Task: estimate the optB88-vdW result for Cu1 Ga5 Ti4 (P4/m).
Answer: density of states within about 0.2 eV of the Fermi level 0.625 states/eV per atom

Task: estimate the DFT-LDA result for a (010) slab of Al4 Co1 Ti1 (thickness t ≈ 10 Å (ordered-cell indices)).
Answer: density of states within about 0.2 eV of the Fermi level 0.680 states/eV per atom

Task: estimate the r2SCAN+SOC result for the La3 N3 Pd2 Si2 (100) surface (I4/mmm) (5.8 Å thick layer).
Answer: density of states within about 0.2 eV of the Fermi level 0.392 states/eV per atom

Task: estimate the DFT-LDA result for the (001) surface of VNiGe (P21/m) (20.1 Å film).
Answer: density of states within about 0.2 eV of the Fermi level 0.714 states/eV per atom

Q: What does vdW-DF3-opt1 give for the Mg4 Zr5 (100) surface (I4/mmm) (4.7 Å thick layer)?
A: The density of states within about 0.2 eV of the Fermi level is 1.417 states/eV per atom.

Task: estimate the optPBE-vdW result for the (110) surface of FePd4 (I4/m) (8.6 Å film).
Answer: density of states within about 0.2 eV of the Fermi level 0.916 states/eV per atom, spin polarisation near the Fermi level -49.78 % and largest spin moment on one atom 3.243 μB

Q: What does MGGAC give for the Al4 Ba1 Ga2 (110) surface (Cmmm) (8.6 Å thick layer) (remark: doubtful)?
A: The density of states within about 0.2 eV of the Fermi level is 0.304 states/eV per atom.

Q: What does HSE03 give for the Cu1 Ga1 Y4 Zn2 (11$\bar{2}$0) surface (R$\bar{3}$m) (4.9 Å thick layer)?
A: The density of states within about 0.2 eV of the Fermi level is 1.032 states/eV per atom.

Q: What does r2SCAN+SOC give for the (110) surface of Pt5Al (P4/mmm) (5.9 Å film)?
A: The density of states within about 0.2 eV of the Fermi level is 1.039 states/eV per atom.

Q: What does DFT (PBEsol) give for the (110) surface of RhCo4Ga5 (P4/mmm) (6.1 Å film)?
A: The density of states within about 0.2 eV of the Fermi level is 0.768 states/eV per atom and the largest spin moment on one atom is 0.339 μB.

Q: What does r2SCAN+rVV10 give for the As4 Au2 La3 (110) surface (C2/m) (7.9 Å thick layer)?
A: The density of states within about 0.2 eV of the Fermi level is 0.365 states/eV per atom.

Task: estimate the DFT (PBEsol) result for the Nb5 Ta2 (110) surface (I4/mmm) (6.9 Å thick layer).
Answer: density of states within about 0.2 eV of the Fermi level 1.290 states/eV per atom

Task: estimate the HISS result for Au2 N1 Sr4 (I4/mmm).
Answer: density of states within about 0.2 eV of the Fermi level 0.376 states/eV per atom

Task: estimate the HSE06 hybrid DFT result for iron chromium sulfide (C2/m).
Answer: density of states within about 0.2 eV of the Fermi level 0.249 states/eV per atom

Q: What does DFT (PBEsol) give for As4 B1 Ga2 In1 (R3m)?
A: The density of states within about 0.2 eV of the Fermi level is 0.038 states/eV per atom, the shear modulus (Hill average) is 39.12 GPa, the Young's modulus (Hill average) is 99.37 GPa, the elastic constant C11 is 119.1 GPa, the elastic constant C12 is 46.87 GPa and the elastic constant C13 is 38.86 GPa.

Task: estimate the MS-PBEl result for the Pd1 Ti4 (001) surface (I4/mmm) (8.5 Å thick layer).
Answer: density of states within about 0.2 eV of the Fermi level 1.052 states/eV per atom

Q: What does DFT (PBEsol) give for the (001) surface of Co2Al3 (I4/mmm) (14.1 Å film)?
A: The density of states within about 0.2 eV of the Fermi level is 0.376 states/eV per atom, the spin polarisation near the Fermi level is 38.59 % and the largest spin moment on one atom is 0.638 μB.

Task: estimate the DFT (PBEsol) result for Pt7Ni2 (P-31m).
Answer: density of states within about 0.2 eV of the Fermi level 1.605 states/eV per atom, spin polarisation near the Fermi level -39.41 %, shear modulus (Hill average) 90.87 GPa, Young's modulus (Hill average) 245.1 GPa, elastic constant C11 414.2 GPa and elastic constant C12 210.0 GPa

Q: What does DFT (PBEsol) give for europium oxybromide (P4/nmm)?
A: The density of states within about 0.2 eV of the Fermi level is 1.838 states/eV per atom, the spin polarisation near the Fermi level is 100 % and the largest spin moment on one atom is 6.094 μB.

Task: estimate the TM result for the Au1 Hf1 Pd2 (110) surface (P4/mmm) (9.7 Å thick layer).
Answer: density of states within about 0.2 eV of the Fermi level 0.438 states/eV per atom

Task: estimate the r2SCAN+SOC result for TiRhPtAu (I-4m2).
Answer: density of states within about 0.2 eV of the Fermi level 0.491 states/eV per atom and mean Fermi velocity 4.277 10⁵ m/s

Task: estimate the r2SCAN meta-GGA result for the Se4 Sn1 Ta2 (100) surface (Imm2) (8.5 Å thick layer).
Answer: density of states within about 0.2 eV of the Fermi level 0.374 states/eV per atom

Q: What does DFT (PBEsol) give for Ge2 Mo1 Si4 Ti2 (C222)?
A: The density of states within about 0.2 eV of the Fermi level is 0.301 states/eV per atom, the shear modulus (Hill average) is 133.6 GPa, the Young's modulus (Hill average) is 315.5 GPa, the Poisson's ratio (Hill average) is 0.181, the longitudinal speed of sound in a polycrystal is 7.638 km/s and the transverse speed of sound in a polycrystal is 4.769 km/s.

Task: estimate the r2SCAN+SOC result for the Ag4 Al3 (100) surface (Immm) (4.6 Å thick layer) (remark: doubtful).
Answer: density of states within about 0.2 eV of the Fermi level 0.453 states/eV per atom

Q: What does r2SCAN meta-GGA give for the (110) surface of Ba2LaAu (P4mm) (5.5 Å film)?
A: The density of states within about 0.2 eV of the Fermi level is 1.386 states/eV per atom.

Q: What does DFT (PBEsol) give for the (110) surface of Hf2RhAu3 (P4mm) (7.4 Å film)?
A: The density of states within about 0.2 eV of the Fermi level is 0.593 states/eV per atom.

Task: estimate the r2SCAN+D3(BJ) result for the Ca4 Se5 Y1 (110) surface (I4/mmm) (11.6 Å thick layer).
Answer: density of states within about 0.2 eV of the Fermi level 0.172 states/eV per atom

Task: estimate the HSEsol result for the Cu2 In1 Pd8 (100) surface (C2/m) (13.2 Å thick layer) (remark: doubtful).
Answer: density of states within about 0.2 eV of the Fermi level 0.455 states/eV per atom

Task: estimate the HSE06 hybrid DFT result for a (110) slab of Bi1 Ca1 Pd1 (~7 Å thick, outermost Ca replaced by Sr) (remark: doubtful).
Answer: density of states within about 0.2 eV of the Fermi level 0.592 states/eV per atom

Task: estimate the r2SCAN meta-GGA result for the N1 Nb2 Zr1 (100) surface (P4/nmm) (6.6 Å thick layer).
Answer: density of states within about 0.2 eV of the Fermi level 0.895 states/eV per atom

Q: What does HSE06 hybrid DFT give for the (110) surface of NbPdZn2 (P4/mmm) (6.1 Å film) (remark: doubtful)?
A: The density of states within about 0.2 eV of the Fermi level is 0.622 states/eV per atom.

Q: What does r2SCAN+rVV10 give for the (001) surface of LaNiGe2 (Pnma) (10.5 Å film)?
A: The density of states within about 0.2 eV of the Fermi level is 0.573 states/eV per atom.